Simulation summary

[AM05] barium tin sulfide BaSnS2 [P21/c], (010) surface, 5.9 Å film (remark: doubtful: it includes the strain energy of another functional's geometry): surface energy per unit area = 0.21 J/m2
[PET-OMat-S (machine-learned potential)] Hg-In compound Hg2In [I4/mmm], (100) surface, 7.3 Å film: surface energy per unit area = 0.27 J/m2
[rigid-ion Morse (force field)] aluminum oxide Al2O3 [R3m], (11-20) surface, 6.0 Å film: surface energy per unit area = 2.31 J/m2 [experiment: Al2O3 (phase not stated): mean surface energy 0.905 J/m² (face)]
[SCAN] Ga2AlP3 [Imm2], (100) surface, 5.8 Å film (remark: doubtful: it includes the strain energy of another functional's geometry): surface energy per unit area = 1.03 J/m2
[vdW-DF-cx] B2NP [R3m], (11-20) surface, 8.7 Å film (remark: doubtful: it includes the strain energy of another functional's geometry): surface energy per unit area = 0.83 J/m2
[WC] Pt-Pd compound Pt3Pd2 [C2/m], (001) surface, 8.7 Å film (remark: doubtful: it includes the strain energy of another functional's geometry): surface energy per unit area = 2.14 J/m2
[r²SCAN] 3R-CaSi2, (10-11) surface, 6.5 Å film (remark: doubtful: it includes the strain energy of another functional's geometry): surface energy per unit area = 1.01 J/m2
[r²SCAN] barium nitride Ba2N [R-3m], (11-20) surface, 5.9 Å film (remark: doubtful: it includes the strain energy of another functional's geometry): surface energy per unit area = 0.38 J/m2